Q: What does DFT (PBEsol) give for orthorhombic Ga2 Ir1 Sc1 (space group Cmcm) (P = 1.5 GPa)?
A: The DOS near E_F (about ±0.2 eV) is 0.591 states/eV per atom.

Task: estimate the PBEsol+U result for orthorhombic Bi1 Nb1 O4 (space group Pbcn).
Answer: reciprocal of the direction-averaged inverse hole effective mass 1.054 m₀

Experimentally, Fe (ferrite, Im-3m) at ambient pressure has a Young's modulus of 206 GPa. Experimentally, Fe (α bcc, Im-3m) at ambient pressure has a shear modulus of 82 GPa.
Q: What does r2SCAN meta-GGA give for cubic Fe (space group Fm-3m) (P = 5 GPa) (remark: doubtful)?
A: The DOS near E_F (about ±0.2 eV) is 1.558 states/eV per atom, the ⟨v_F⟩ is 3.859 10⁵ m/s, the isotropic shear modulus μ (Hill approximation) is 194.0 GPa, the isotropic Young's modulus in the Voigt–Reuss–Hill (VRH) scheme is 488.5 GPa, the elastic stiffness constant C11 is 485.2 GPa and the elastic stiffness constant C12 is 264.3 GPa.

Task: estimate the r2SCAN meta-GGA result for hexagonal Pt1 Zn1 Zr1 (space group P-62m).
Answer: E_f -0.9 eV per atom

Task: estimate the HSE06 hybrid DFT result for cubic Co (space group Pm-3n) (remark: doubtful: the run may have ended in a false, metastable or unconverged electronic or spin state).
Answer: lowest optical-branch frequency at the BZ center (negative for an imaginary mode) -593.1 cm⁻¹

Task: estimate the r2SCAN meta-GGA result for rhombohedral Bi2 Ca1 O6 Ti1 (space group R3) (P = 6 GPa).
Answer: unit-cell parameter a 5.733 angstrom, c lattice constant 13.93 angstrom, crystal density 7.559 g/cm3, average distance from each atom to its closest neighbor 2.053 angstrom and average distance from the Ti site to its 6 nearest neighbors 1.977 angstrom

When unstrained La2O3 (P-3m1) is measured, the band gap is 5.5 eV.
Task: estimate the HSE06 hybrid DFT result for A-La2O3 (+3.6% shear, axes [1-100] and [0001]).
Answer: calculated E_g 5.3 eV

Task: estimate the DFT (PBEsol) result for rhombohedral ordered Mg0.2Zn0.8S0.4Se0.6 (space group R3m).
Answer: E_f -0.8 eV per atom

Q: What does HSE06 hybrid DFT give for trigonal Cd1 F6 Rb1 Sc1 (space group P312)?
A: The crystal density is 3.428 g/cm3, the average distance from each atom to its closest neighbor is 2.145 angstrom, the unit-cell parameter a is 5.819 angstrom and the average distance from the Rb site to its 6 nearest neighbors is 2.880 angstrom.

Q: What does r2SCAN meta-GGA give for monoclinic Br1 Cl1 S2 Sn3 (space group Cm) (lattice parameters set to Pb3S2BrCl values) (remark: without LO-TO splitting)?
A: The maximum zone-center phonon frequency (no LO-TO splitting) is 263 cm⁻¹.

Q: What does DFT (PBEsol) give for hexagonal Na1 O2 Y1 (space group P6_3/mmc) ([11-20] axis strained uniaxially by -1%) (remark: without LO-TO splitting)?
A: The maximum zone-center phonon frequency (no LO-TO splitting) is 523 cm⁻¹.

Q: What does DFT (PBEsol) give for orthorhombic B1 Co1 (space group Pnma) (remark: without LO-TO splitting)?
A: The maximum zone-center phonon frequency (no LO-TO splitting) is 721 cm⁻¹.

Q: What does HSE06 hybrid DFT give for orthorhombic Mn1 O6 Pd2 Pt1 (space group Cmmm) (ε_biax = +1.5% in the (001) plane)?
A: The total magnetic moment per atom is 0.5 μ_B/atom.

Q: What does DFT-LDA give for Hf3Ta2NbC6 (space group P-3m1) (remark: doubtful: it includes the strain energy of another functional's geometry)?
A: The E_f is -0.9 eV per atom.

Q: What does DFT-LDA give for La4As3Sb (space group Cmmm)?
A: The E_f is -1.5 eV per atom.

Task: estimate the r2SCAN meta-GGA result for tetragonal Au1 Ga1 S4 Sn1 (space group I-4).
Answer: calculated E_g 1.3 eV

Q: What does mBEEF give for cubic Al1 Fe2 Ge1 (space group Fm-3m)?
A: The calculated E_g is 0.0 eV.

Q: What does mBEEF give for monoclinic Cu3 Fe1 In2 S6 (space group C2) (remark: not the ground state)?
A: The DOS near E_F (about ±0.4 eV) is 0.239 states/eV per atom, the spin polarisation near the Fermi level is -34.32 % and the largest atomic spin magnetic moment is 3.603 Bohr magnetons.

Q: What does SevenNet-0 (machine-learned potential) give for CsYLuF7 (space group Amm2) (remark: without LO-TO splitting)?
A: The maximum zone-center phonon frequency (no LO-TO splitting) is 481 cm⁻¹.

Q: What does HISS give for cubic Cu2 La1 Mg1 (space group Fm-3m)?
A: The volume per atom is 21 Å3/atom.

Q: What does DFT (PBEsol) give for tetragonal Au2 Ge2 La1 (space group I4/mmm)?
A: The volume per atom is 20 Å3/atom.

Q: What does revTPSS give for hexagonal Ca1 Mg3 (space group P6_3/mmc)?
A: The E_f is -0.1 eV per atom.

Task: estimate the r2SCAN meta-GGA result for rhombohedral Br6 In2 Pb1 (space group R3).
Answer: reciprocal of the direction-averaged inverse hole effective mass 2.537 m₀

Q: What does HSE06 hybrid DFT give for tetragonal Au2 Mn1 (space group I4/mmm)?
A: The lowest optical-branch frequency at the BZ center (negative for an imaginary mode) is 97.76 cm⁻¹.

Q: What does DFT (PBEsol) give for tetragonal Al1 Nb1 Ta1 (space group I4mm)?
A: The compression modulus is 166 GPa.

Q: What does MACE-MPA-0 (machine-learned potential) give for trigonal ordered In0.5Al1.5NP (space group P3m1)?
A: The elastic stiffness constant C44 is 37.11 GPa, the ν_H is 0.322, the Vickers hardness H_V from an empirical formula is 6.047 GPa, the polycrystalline longitudinal elastic wave velocity v_l is 6.574 km/s, the transverse elastic wave velocity in the polycrystal is 3.370 km/s and the Debye temperature (elastic) is 438.6 K.

Q: What does r2SCAN meta-GGA give for tetragonal Ag1 Cd1 Pt1 Zn1 (space group P4mm) (lattice parameters set to PtAuAgZn values)?
A: The average distance from each atom to its closest neighbor is 2.709 angstrom and the average distance from the Cd site to its 12 nearest neighbors is 2.881 angstrom.

Task: estimate the HSE06 hybrid DFT result for tetragonal La1 Pt2 Sc1 Zn1 (space group I-4m2) ((001) biaxial strain, ε_∥ = +3%, ε_⊥ = 0).
Answer: calculated E_g 0.0 eV

Task: estimate the MS0 result for B2 FeSi (ε_biax = +2% in the (111) plane).
Answer: DOS near E_F (about ±0.2 eV) 0.081 states/eV per atom, strain energy per atom 8.763 meV atom⁻¹ and average in-plane stress (tensile positive) 6.975 GPa

Task: estimate the r2SCAN meta-GGA result for rhombohedral ordered Mg0.5Cd0.5S0.75Te0.25 (space group R3m) (remark: without LO-TO splitting).
Answer: maximum zone-center phonon frequency (no LO-TO splitting) 377 cm⁻¹

Q: What does rVV10 give for NiO2F2 (space group P-1) (on the lattice of PdO2F2)?
A: The largest atomic spin magnetic moment is 0.649 Bohr magnetons.

Q: What does BEEF-vdW give for rhombohedral Ca1 Pt3 Sr1 Zn1 (space group R3m) ([1-100] axis strained uniaxially by -1.5%)?
A: The calculated E_g is 0.0 eV.